- In-Ga-Zn oxide (amorphous, 2:1:1 metal atomic ratio), O atom (bonded to 3 In and 1 Ga; 2.81 Å from the defect) at an O vacancy holding one H (charge -1; as H on metal; the missing O was bonded to 2 In and 2 Zn; nearest metals Zn at 1.5 Å, In at 2.1 Å, In at 2.2 Å, Zn at 2.4 Å and In at 3.4 Å): LAK on r²SCAN geometries (remark: such values missed their lab check; a learned potential made the glass; it may ionize in a larger cell; metals trap two of the electrons, and in HSE06 such forms are almost never as stable as charge +1) ¹⁷O QCC (C_Q) -3.51 MHz
- vitreous Si$_{4}$O$_{5}$N$_{2}$, one H2O molecule, static, min.-energy site, 1 cell, d(center–nearest atom) = 2.82 Å in pristine glass, min. contact d(H···O) = 2.04 Å: r²SCAN+rVV10 (remark: a learned potential made the glass; for the intact gas, which may also react with the glass) harmonic wavenumber ν̃ of the 7th highest guest mode in a rigid glass matrix 140 cm⁻¹, harmonic wavenumber ν̃ of the 8th highest guest mode in a rigid glass matrix 110 cm⁻¹, harmonic wavenumber ν̃ of the 9th highest guest mode in a rigid glass matrix 90 cm⁻¹
- bare Cu(111) slab, inhibitor layer of trimethoxy(phenyl)silane (bound by SiPh(OMe)3 → SiC9H13O3* + ½ H2), slab cell with a surface area of 1.48 nm²: optB88-vdW//r²SCAN+rVV10 (remark: r2SCAN+rVV10 missed its lab check on layers' densities and losses; this layer may not form) reaction energy per added molecule from 0 to 0.7 per nm² -0.14 eV, reaction energy per added molecule from 0.7 to 1.3 per nm² -0.22 eV
- interstitial H near the interface of amorphous HfO2 on amorphous InGaZnO4, 3.7 Å into the amorphous HfO2 from interface 2, bonded to 1 O at charge +1, bonded to 2 Hf at charge -1: HSE (remark: one site in one model; one charge is only metastable; its depth differs with its charge; this method missed its lab check; includes rebonding) configuration coordinate displacement ΔQ for the +1/-1 transition 8.3 amu^½ Å
- the reaction RhO(acac)* → RhO* + acac* on Rh(211), acac: acetylacetonate: r²SCAN+rVV10//rev-vdW-DF2 (remark: this method puts whole depositions too far uphill; the slab's lower magnetic state isn't used) surface reaction energy ΔE, each adsorbate in its own cell -0.17 eV
- baddeleyite-type hafnium oxide, scandium–carbon defect pair (Sc$_\text{Hf}$–C$_\text{O}$), charge +3, at a 3-fold site of O, C1 symmetry, local vibrational mode: the 2nd highest of 3, an asymmetric O-C-O stretch: r²SCAN proportion of the vibrational mode's kinetic energy localised on the carbon of the defect 0.59, modal KE fraction (O neighbour, 1.35 Å from defect C) 0.30, modal KE fraction (O neighbour, 1.32 Å from defect C) 0.09
- gaseous Ni(SiH3)Cp: PW6B95-D3(BJ)//ωB97X-D3(BJ) (remark: the singlet is spin-contaminated, so the true gap may be twice this) singlet–triplet splitting E(S) − E(T) 33.7 kJ mol⁻¹
- clean hexagonal La$_{2}$O$_{3}$(0001), Cl atom (in Cl3Hf; bonded to Hf) of the adsorbed product of the step HfCl4 → HfCl3* + Cl*, 0.83 nm⁻² coverage: PBEsol ΔSCF on r²SCAN+rVV10 geometries (remark: not checked against measurements; the product may have lower forms; a little less sure, as it converged slowly) ΔBE(Cl 2p3/2) vs. Cl bonded to Hf in HfCl$_{4}$(g) -3.42 eV
- clean Si(111)-2×2 adatom surface, reaction SiH4(g) → SiH3* + H* (dissociative adsorption; SiH3 goes to the Si rest atom and H to the Si adatom) at an adatom and the nearest rest atom (bare Si and bare Si), lateral cell area of 1.54 nm²: r²SCAN+rVV10 zero-point energy correction to the activation energy from the adsorbed state -0.06 eV, ΔE$_{ZPE}$ of the TS with respect to the separated reactants -0.04 eV, zero-point energy correction to the adsorption energy before reaction 0.02 eV, zero-point vibrational energy (ZPVE) correction to the reaction energy of the product relative to the separated reactants 0.06 eV
- amorphous Si$_{3}$N$_{4}$ surface with 4.3 F atoms and 4.3 NH groups per nm², reaction MoCl5 → MoCl4* + Cl* (opening one of the surface's Si-N bonds), slab cell with a surface area of 1.16 nm²: HSE06-D3(BJ)//r²SCAN+rVV10 (remark: r2SCAN+rVV10 missed its lab check on barriers; its edge-sharing tetrahedra may be unusually reactive; one patch of a glass that a learned potential made; the slab has a lower form) activation barrier from the adsorbed state 0.52 eV, apparent activation energy relative to the separated reactants -0.64 eV
- gas-phase reaction Te(NiPr2)2 → Te(NHiPr)(NiPr2) + propene: CCSD(T)//PBE0-D3(BJ) (remark: not checked against measurements) 298 K reaction enthalpy 61.3 kJ mol⁻¹
- monoclinic HfO2(010) between W(110) electrodes, O atom (bonded to 1 W at 1.97 Å and 2 Hf at 2.02 to 2.07 Å; 2.0 Å into the monoclinic HfO2(010) from the electrode's outer plane) in a stack: LAK ΔSCF on r²SCAN geometries (remark: atoms' shifts narrowly missed their lab check; one small model of the interface; the shift's zero is unsure by a few tenths of an eV) O 1s core-level shift with respect to the mean binding energy 3–5.5 Å from the metal in m-HfO$_{2}$(010) -0.50 eV